First-principles data

Crystal, Symmetry, System, Theory, Remark, Result
the reaction Ni(acac)2* → Ni(CH3C(O)CHC(CH2)O)(acac)* + H* on Ni/Si-terminated NiSi(010) (axes b < a < c), -, acac: acetylacetonate, optB88-vdW//rev-vdW-DF2, "the same calculation in rev-vdW-DF2 missed its lab check; the barrier may be far too high, as the path may not begin at the reactant's lowest pose", E_a from the adsorbed reactant 1.02 eV; energy of the activated complex relative to the reactant in the gas phase -2.72 eV
bare Ir(111) substrate, -, "ordered monolayer of the amine C18H39N (R-NH2 → RNH2*, R = octadecyl), 3.93 molecules per nm², 1 per cell", rev-vdW-DF2, not checked against measurements; a thicker slab probably binds a little more strongly, "average reaction energy per adsorbate (uncoated surface and gas as reference, negative = favourable) -2.68 eV; ΔE_rxn per unit area (vs uncoated surface + gas, negative if exothermic) -10.5 eV/nm²"
"hydroxylated α-cristobalite SiO₂(101) (single silanols, 4.9 OH/nm²)", -, "reaction O-H* + Si2Cl6 + H2O → O-Si(SiCl3)Cl2* + HCl + H2O (first ligand exchange; SiCl3 = trichlorosilyl), 1.63 nm² cell", r2SCAN+rVV10, -, product bond length r(Si–O) for the newly formed bond 1.60 Å
niobium disilicide, "P6₂22, No. 180", "cleavage along the (0001) plane, C40 structure, cut between atomic planes 2.19 Å apart, with Nb and Si outermost on both sides", DFT (r2SCAN), r2SCAN probably overstates the clean faces' magnetism, rigid decohesion energy at an opening of 0.15 Å 0.170 J m⁻²; rigid decohesion energy at an opening of 0.3 Å 0.574 J m⁻²; rigid decohesion energy at an opening of 0.45 Å 1.094 J m⁻²; rigid decohesion energy at an opening of 0.54 Å 1.425 J m⁻²; rigid decohesion energy at an opening of 0.6 Å 1.646 J m⁻²; rigid decohesion energy at an opening of 0.8 Å 2.356 J m⁻²